[harmonic transition-state theory on optB88-vdW//rev-vdW-DF2] conversion of adsorbed CH2CHCCH2 and adsorbed oxygen into adsorbed CH2CHCCH and adsorbed OH on Mo(110) (remark: the same calculation in rev-vdW-DF2 missed its lab check on barriers; a lower path, on which other bonds change too, may exist): log10 of the forward rate constant in s⁻¹ (200 °C, per site at unit coverages) = -2.9, log10 of the forward rate constant in s⁻¹ (300 °C, per site at unit coverages) = -0.1, log10 of the forward rate constant in s⁻¹ (400 °C, per site at unit coverages) = 2.0, log10 of the backward rate constant in s⁻¹ (300 °C, per site at unit coverages) = 3.8
[harmonic transition-state theory on r2SCAN+rVV10//rev-vdW-DF2] reaction Ru(EtCp)(dmpd)* + O* → Ru(cyclo[C(CH2CH2)CHCHCHCH])(dmpd)* + OH* on Ru(10-11), dmpd: 2,4-dimethylpentadienyl (remark: the same calculation in rev-vdW-DF2 missed its lab check on barriers): log10 of the forward rate constant in s⁻¹ (200 °C, per site at unit coverages) = -3.4, log10 of the forward rate constant in s⁻¹ (300 °C, per site at unit coverages) = -0.7, log10 of the forward rate constant in s⁻¹ (400 °C, per site at unit coverages) = 1.3, log10 of the backward rate constant in s⁻¹ (300 °C, per site at unit coverages) = -28.1
[harmonic transition-state theory on RPBE//rev-vdW-DF2] SiClI* → SiI* + Cl* on the Si-terminated C54-TiSi2(111) surface (remark: no saddle was found on the path): log10 of the forward rate constant in s⁻¹ (200 °C) = 5.6, log10 of the forward rate constant in s⁻¹ (300 °C) = 7.0, log10 of the forward rate constant in s⁻¹ (400 °C) = 8.0, log10 of the backward rate constant in s⁻¹ (300 °C, per site at unit coverages) = 8.6
[harmonic transition-state theory on r2SCAN+rVV10//rev-vdW-DF2] the reaction SiH* → H* + Si* on Ir(211) (remark: the same calculation in rev-vdW-DF2 missed its lab check on barriers): log10 of the forward rate constant in s⁻¹ (200 °C) = 10.4, log10 of the forward rate constant in s⁻¹ (300 °C) = 10.8, log10 of the forward rate constant in s⁻¹ (400 °C) = 11.2, log10 of the backward rate constant in s⁻¹ (300 °C, per site at unit coverages) = 7.3
[harmonic transition-state theory on RPBE//rev-vdW-DF2] RhO(CH2CHCHCH2)* → RhO* + CH2CHCHCH2* on Rh(211): log10 of the forward rate constant in s⁻¹ (200 °C) = 10.5, log10 of the forward rate constant in s⁻¹ (300 °C) = 11.0, log10 of the forward rate constant in s⁻¹ (400 °C) = 11.4, log10 of the backward rate constant in s⁻¹ (300 °C, per site at unit coverages) = 5.3